{"compound": "amorphous SnO2", "system": "reaction Sn-O + NH3 → Sn-NH2 + H-O of one molecule with one Sn-O bond, at one 2.04 Å bond picked for a low product, with the attacked Sn bonded to 6 O, and the leaving O to 2 Sn at an angle of 141° to the bond", "method": "transition-state theory on r²SCAN+rVV10", "remark": "not checked against measurements; a learned potential made the glass; other bonds change too; may be several orders of magnitude too high; the search is unsure in glasses with a metal; rough, as the saddle's unstable mode wasn't resolved; no tunnelling or back reaction", "log10 rate coefficient (s⁻¹, molecule already at the bond, 25 °C)": 11.0, "log₁₀ k_eff (effective rate per bond in s⁻¹, equilibrium with 1 bar gas, 25 °C)": -2.6}
{"compound": "hafnia", "space_group": "No. 29", "system": "pair made of a nitrogen substitutional on oxygen and a tantalum substitutional on hafnium, charge +2, at a 3-fold site of O, C1 symmetry, local vibrational mode: the only one", "method": "PBEsol at r²SCAN's lattice", "remark": "its lab check passed, but had no case like this; may lie within the host's longitudinal optical band", "vibrational frequency in the harmonic approximation [cm⁻¹]": 817}
{"compound": "HfO2 on InGa3Zn2O8 (both amorphous)", "system": "Hf atom (bonded to 6 O at 2.00 to 2.25 Å; 2.6 Å from the defect's centre; 0.1 Å into the amorphous HfO2 from the interface) at an O vacancy (charge +2; 2.0 Å into the amorphous HfO2 from the interface) in a stack", "method": "HSE", "remark": "one small model of the interface", "ground-state IAO charge of Hf [e]": 1.53}
{"compound": "ordered Hf0.5Zr0.5O2", "space_group": "No. 7", "system": "pair made of a tungsten substitutional on hafnium and an oxygen vacancy, polar orthorhombic phase, Hf and Zr in alternate (001) planes, charge +1, spin 1/2, on the O site with 2 Hf and 2 Zr at a mean 2.19 Å, about C1 symmetry, nucleus: O with 1 W at 1.94 Å, 1 Hf at 2.19 Å and 1 Zr at 2.21 Å, 1.94 Å from the atom with the most spin", "method": "HSE", "smallest-magnitude principal value of the ¹⁷O hyperfine tensor [MHz]": 5.90, "intermediate-magnitude principal value of the ¹⁷O hyperfine tensor [MHz]": 8.65, "¹⁷O HFC principal value A_ii (greatest in magnitude) [MHz]": -15.0, "core spin-polarisation contribution to A_iso(¹⁷O) [MHz]": 3.41}
{"compound": "beta-Ga2O3", "space_group": "C2/m", "system": "B on Ga's site, on the 4i site with 4 O neighbours at a mean 1.85 Å", "method": "r²SCAN with HSE06 band edges + a polaron self-interaction correction", "remark": "the host's gap may be too narrow", "charge-state transition level (+/0) referenced to the VBM [eV]": 1.15}
{"compound": "gaseous SiPh(OMe)3", "system": "name: trimethoxy(phenyl)silane", "method": "G0W0@ωB97X-D3(BJ)//ωB97X-D3(BJ)", "binding energy of occupied level 19 counted down from the HOMO, degenerate levels counted once [eV]": 19.5}
{"compound": "aqueous [Sc(H3SiO4)2(H2O)4]⁺", "system": "octahedral, singlet, ligand bound by 2 O, protonated at O ×6; ligand, in any protonation state: silicate", "method": "ωB97M-V/SMD//B3LYP-D4 with no outer waters", "highest occupied MO energy [eV]": -10.863, "lowest virtual orbital energy ε_L (possibly a diffuse state) [eV]": 0.275, "continuum solvation free energy ΔG_solv [kJ/mol]": -526.9, "molecular dipole moment referenced to the center of mass [D]": 31.74}
{"compound": "hexagonal La2O3", "space_group": "P-3m1", "system": "Al on La's site next to Zr on La's site, charge 0, spin 1/2, about Cs symmetry, nucleus: O with 1 Zr at 2.05 Å and 3 La at 2.40 to 2.46 Å, 2.05 Å from the atom with the most spin, mean of 2 alike", "method": "r²SCAN on HSE06 geometries", "remark": "this charge is never the stable one", "¹⁷O quadrupole coupling constant [MHz]": -0.54, "Voronoi spin population of the atom [electrons]": 0.060}
{"compound": "amorphous oxide of In and Zn in the atomic ratio 1:5", "system": "O atom (bonded to 4 Zn; 3.33 Å from the defect) (the lower in coupling of 2 such) at an O vacancy (charge 0; the missing O was bonded to 1 In and 3 Zn; nearest metals Zn at 1.7 Å, Zn at 1.7 Å, Zn at 1.7 Å, In at 2.5 Å and In at 3.4 Å)", "method": "LAK on r²SCAN geometries", "remark": "such values missed their lab check; a learned potential made the glass", "¹⁷O quadrupolar coupling constant C_Q [MHz]": 0.88}
{"compound": "NH3* + F* → NH2* + HF* step on the Si-terminated ZrSi2 (021) surface (cell axes ordered c < a < b)", "method": "harmonic transition-state theory on r²SCAN+rVV10//rev-vdW-DF2", "remark": "the same calculation in rev-vdW-DF2 missed its lab check on barriers", "log10 of the site-normalized forward rate constant in s⁻¹ at unit coverages, 200 °C": 2.3, "log10 of the site-normalized forward rate constant in s⁻¹ at unit coverages, 300 °C": 4.1, "log10 of the site-normalized forward rate constant in s⁻¹ at unit coverages, 400 °C": 5.4, "log10 of the reverse rate constant in s⁻¹ at 300 °C, per site at unit coverages": 8.0}
{"compound": "wurtzite BeO", "space_group": "P63mc", "system": "interstitial Cr", "method": "r²SCAN with HSE06 band edges", "remark": "a lower state may be missing; a charge may not be stable; a further charge may be stable; the carriers may be the host's own", "highest stable defect charge state [e]": 4}
{"compound": "amorphous oxide of Ga and Zn in the atomic ratio 5:1", "system": "O atom (bonded to 3 Ga; 3.43 Å from the defect) at an O vacancy (charge +2; the missing O was bonded to 3 Ga; nearest metals Ga at 1.8 Å, Ga at 2.0 Å, Ga at 2.4 Å, Ga at 3.2 Å and Ga at 3.2 Å)", "method": "r²SCAN", "remark": "not checked against measurements; a learned potential made the glass; without the cell's charged background, about 0.2 eV higher per unit of positive charge; with the core hole its sign may differ", "initial-state oxygen 1s core-electron binding energy minus its mean value in the film without defects [eV]": -0.37, "initial-state chemical shift of the O 1s XPS binding energy from the same atom's defect-free value [eV]": -0.35}
{"compound": "the gas-phase protolysis RuOF4 + CH3OH → RuO(CH3O)F3 + HF", "method": "ωB97M-V//ωB97X-D3(BJ)", "Eckart κ(T) for the highest transition state at T = 100 °C": 1, "Eckart κ(T) for the highest transition state at T = 200 °C": 1, "Eckart κ(T) for the highest transition state at T = 300 °C": 1, "Eckart κ(T) for the highest transition state at T = 400 °C": 1}
{"compound": "the aqueous cleavage of the Si-N bond of Si(NH2)2F-NHSiH3 (a cluster model of silicon nitride) by H3PO4 with H3O⁺", "system": "3 further explicit waters, etchant at 1 mol/L, its parts already together, associative path", "method": "ωB97M-V/C-PCM//B3LYP-D4", "remark": "this method missed its lab check; in ωB97M-V/SMD it lies below a neighboring minimum, so is no barrier from that side", "ΔG of TS1 for Si-O bond formation at 25 °C with respect to the separate reactants [kJ/mol]": -2.6, "TS5 Gibbs free energy w.r.t. reactants at infinite separation (H transfer, 25 °C) [kJ/mol]": -111.5}
{"compound": "Pd_W substitutional defect in amorphous Ta40W35Si25", "system": "mean over sites", "method": "RPBE on r²SCAN geometries", "remark": "not checked against measurements; a learned potential made the glass; only 1 site gave a value; sites were chosen for an easy hop of the host's atom", "attractive interaction energy with a neighbouring W vacancy (negative if repulsive) [eV]": 0.23, "E_m into a neighbouring V_W [eV]": 2.02, "Q − Q_self for the vacancy hop, with W as the self-diffusing atom (barrier difference less binding) [eV]": -0.80}
{"compound": "fluorinated bixbyite Y2O3(111), with 3.1 F per nm²", "system": "reaction Y* + F* + Si(CH3)3(OCH3)(g) → Y(OCH3)* + SiF(CH3)3(g) at a top Y atom (originally bonded to 3 O and 3 F), 1.94 nm² cell", "method": "rev-vdW-DF2//r²SCAN+rVV10", "remark": "not checked against measurements", "reaction energy ΔE for taking up the ligand [eV]": 0.00}
{"compound": "gaseous TiCp(OMe)2", "system": "name: (cyclopentadienyl)dimethoxotitanium", "method": "binary-encounter-Bethe (BEB) theory on Hartree-Fock orbitals with an ωB97M-V threshold", "remark": "not checked against measurements", "σ_ion (total, electron impact, 8 eV) [Å²]": 0.0929, "σ_ion (total, electron impact, 10 eV) [Å²]": 0.439, "σ_ion (total, electron impact, 12 eV) [Å²]": 1.32, "σ_ion (total, electron impact, 15 eV) [Å²]": 3.20, "σ_ion (total, electron impact, 20 eV) [Å²]": 7.57}
{"compound": "amorphous In-Ga-Zn oxide (In:Ga:Zn = 4:1:1)", "system": "O atom (bonded to 2 In and 1 Ga at 1.82 to 2.14 Å), defect-free, quenched sample 7", "method": "r²SCAN with semicore states", "remark": "such values missed their lab check; a learned potential made the glass", "¹⁷O quadrupolar coupling constant C_Q [MHz]": 4.62}
{"compound": "the aqueous cleavage of the Si-H bond of SiH(GeH3)(OH)-H (a cluster model of SiGe) by OH⁻", "system": "3 further explicit waters, etchant at 1 mol/L, associative path", "method": "PBE0-D3(BJ)/SMD//B3LYP-D4", "remark": "this method missed its lab check; the change with temperature is unreliable", "log10 of the pseudo-first-order Eyring rate constant per bond in s⁻¹ at 80 °C and 1 mol/L etchant": 3.7}
{"compound": "rhombohedral LAO", "space_group": "No. 167", "system": "manganese substitutional on aluminum, in its lowest form at each charge", "method": "DD-r²SCAN", "remark": "rough, as the host's stress is far from linear; not checked against measurements", "relaxation volume in charge state 0 [Å3]": 6.2}
{"compound": "Nb4N3", "space_group": "No. 139", "system": "hydrogen interstitial, most stable site, H next to 6 Nb", "method": "r²SCAN", "Bader charge on H [e]": -0.68, "H Bader volume [Å3]": 4.7}
{"compound": "(111) face of platinum with one hydrogen atom incorporated substitutionally in its first atomic layer", "system": "H sits at the side of the vacancy, whose formation is included", "method": "r²SCAN+rVV10 on rescaled rev-vdW-DF2 geometries", "remark": "the same calculation in rev-vdW-DF2 missed its lab check on pure metals", "E_sub(H_Pt), references ½ H2 gas and solid Pt [eV]": 0.40, "segregation energy ΔE_seg referenced to a like site 4.6 Å beneath the surface (negative values favour this site) [eV]": -0.06}
{"compound": "an extra W atom in fluorosilicate glass (SiOF) with 7% F", "system": "charge +1, Fermi level at mid-gap, mean over cells' lowest sites", "method": "DD-PBE0 on r²SCAN geometries", "remark": "not checked against measurements; the glass is a bond-switching model", "solution energy referenced to the isolated W atom [eV]": -1.78}
{"compound": "Rh(CH2CHCHCH2)Cp adsorbed on Rh(211) precovered with 7.3 CO per nm²", "system": "1.78 nm² cell", "method": "RPBE//rev-vdW-DF2", "remark": "the same calculation in rev-vdW-DF2 missed its lab check on clean surfaces; it binds differently on the clean surface", "shift in adsorption energy vs. the clean surface (positive if weaker) [eV]": 1.28}